First-principles data

| crystal | symmetry | case | method | remark | A_iso(¹³C) [MHz] | dipolar part of the ¹³C hyperfine interaction, (A∥ − A_iso)/2 [MHz] | local spin population from Voronoi analysis [electrons] |
|---|---|---|---|---|---|---|---|
| cubic C | Fd-3m, #227 | Fe on a lattice site, charge +1, spin 1/2, about D2d symmetry, nucleus: C with 4 C at 1.54 Å, 3.56 Å from the atom with the most spin, mean of 2 alike | PBEsol on HSE06 geometries | not a gapped ground state in this method | -0.01 | 0.52 | 0.002 |